Calculations on W diffusion along the Σ19 (116)[1-10] symmetric tilt grain boundary in bcc Mo with r²SCAN (remark: this method missed its lab check; may depend on the cell's width) yield a migration energy of the substitutional tungsten–molybdenum vacancy complex along [1-10] of 1.23 eV.
With r2SCAN ΔSCF on r2SCAN+rVV10 geometries, we obtain for a Si atom (in C3H9Si; bonded to 3 C, and to O of the surface) of reacted SiMe3F (split into C3H9Si (on O) and F (on Hf)) on bare monoclinic HfO2(-111) (coverage 0.76 per nm²) (remark: not checked against measurements; other products may be lower) a core-level Si 2p3/2 binding-energy shift (relative to Si bonded to F and 3 C in gaseous SiMe3F) of -0.96 eV, an initial-state part of the Si 2p3/2 shift (relative to Si bonded to F and 3 C in gaseous SiMe3F) of 0.37 eV and a final-state (screening) part of the Si 2p3/2 shift (relative to Si bonded to F and 3 C in gaseous SiMe3F) of -1.33 eV.
Calculations on thermal ALD of Ni2Al3 on Al-terminated Ni2Al3(10-11) from Ni(Me-amd)2, then Al(CH3)3, then H2 (doses: 10 Pa for 2 s then 100 Pa for 10 s then 100 Pa for 10 s, with 5 s purges, Me-amd: N,N'-dimethylacetamidinate) with a mean-field microkinetic model on rev-vdW-DF2 (worse than guessing on published processes) (remark: this model missed its lab check; growth from the precursor alone may be false; the precursor already loosens a ligand as it lands; the model has no sink for the precursor's carbon, so any that stays limits growth; saturation is unsure, as dense layers rebuild the surface; no growth of Ni2Al3, with solid C favoured; that may be false, as this functional puts deposition too far uphill) yield a net areal density of Al atoms added per cycle at 200 °C of 0.033 atoms/nm² and a net areal density of Ni atoms added per cycle at 200 °C of 0.12 atoms/nm².
With r2SCAN on HSE06 geometries, we obtain for a defect pair of substitutional arsenic and substitutional magnesium in C (Fd-3m) (charge 0, spin 1/2, about C3v symmetry, nucleus: C with 3 C at 1.48 to 1.57 Å and 1 Mg at 1.82 Å, 2.48 Å from the atom with the most spin, mean of 3 alike) (remark: in a test radical the isotropic part was over 25% off the all-electron value) a ¹³C isotropic hyperfine parameter a_iso of 52.8 MHz and a dipolar ¹³C hyperfine coupling constant T (A∥ = a_iso + 2T) of 17.9 MHz.